Computed values

Formula & Case & Functional & Remark & Result \\
\hline
D022 HfGa$_{3}$ & r2SCAN-optimized geometry & r2SCAN + Boltzmann transport with a constant relaxation time & this method missed its lab check on Hall coefficients for a constant mean free path; the mean Hall coefficient's sign depends on the scattering that is assumed & ordinary low-field Hall coefficient R$_{H}$ for B ∥ a at 295 K (negative for electrons) -0.575 ×10⁻¹⁰ m³/C; ordinary weak-field Hall coefficient at 295 K with the field along the c axis (negative for electron-like carriers) 0.572 ×10⁻¹⁰ m³/C; direction-averaged ordinary low-field Hall coefficient R$_{H}$ at 295 K (negative for electrons) -0.192 ×10⁻¹⁰ m³/C \\
C2/m β-Ga$_{2}$O$_{3}$ as a free-standing (001) film of 5 cation layers & indices based on a 12.2 × 3.0 × 5.8 Å unit cell, bare surfaces & PBEsol on r2SCAN+rVV10 geometries & not checked against measurements & surface energy σ (mean of both faces) 1.4 J/m^2; energy relative to the bulk β (C2/m) phase 327.8 meV per cation; size of the vacuum-level shift from one face to the other 0.12 eV \\
amorphous In-Ga-Zn oxide (In:Ga:Zn = 5:1:3) & O atom (bonded to 1 In and 3 Zn; 3.59 Å from the defect) at interstitial H (charge -1; as a hydroxyl; nearest metals Ga at 2.4 Å, Ga at 2.5 Å, In at 2.6 Å, Zn at 3.0 Å and In at 3.1 Å) & HSE06 on r2SCAN geometries & such values missed their lab check; a learned potential made the glass; it may ionize in a larger cell; metals trap two of the electrons, and in HSE06 such forms are almost never as stable as charge +1; includes a lasting rearrangement of the glass & ¹⁷O quadrupolar coupling constant C_Q 2.44 MHz \\
CCHCHCCHC* on Co(0001) & - & optB88-vdW//rev-vdW-DF2 & the same calculation in rev-vdW-DF2 missed its lab check & formation energy w.r.t. CH$_{4}$(g) + H$_{2}$(g) 7.12 eV \\